DFT results

crystal & system & functional & remark & log10 of the uptake selectivity for Ru(0001) over SiOCH (ratio of rates) at 150 °C \\
\hline
bare Ru(0001) versus methylated amorphous SiO2 (a model of SiOCH), with 2.8 Si-CH3 and 1.4 OH per nm² & initial uptake of RuO4 after the inhibitor acetic acid (100 Pa; a full layer wherever it stays), precursor at 10 Pa & transition-state theory on rev-vdW-DF2//r2SCAN+rVV10 (no better than guessing on published processes) & this method missed its lab check on sticking probabilities; first steps on ideal surfaces, not a film's selectivity; one patch of a glass that a learned potential made; the slab may have a lower form; this approach missed its lab check on selectivity; uptake on Ru(0001) is rough; uptake on SiOCH may be too low & 4.3 \\